Calculations on gaseous MoCl(CO)5⁺ (triplet, cation of: pentacarbonylchloromolybdenum) with ωB97X-D3(BJ) yield a largest C-Mo-Cl angle of 180 degrees. With HISS + transition-state theory with a kT/h prefactor, we obtain for a threefold-coordinated Si atom with one dangling bond and three N neighbours, near the interface between Si$_3$N$_4$ and GaN(1$\bar{1}$00) (5.0 Å into the amorphous Si3N4 from interface 2, total charge 0, reaction: Si• + H2 → Si-H + H) (remark: one path at one site in one model; the bonds that change differ from those named; the released atom ends up bonded, not free; an end point may not be fully relaxed; not checked against measurements) a log10 of the zero-point-corrected forward rate per second (at 125 °C) of 9.6 and a log10 of the zero-point-corrected forward rate per second (at 400 °C) of 11.2.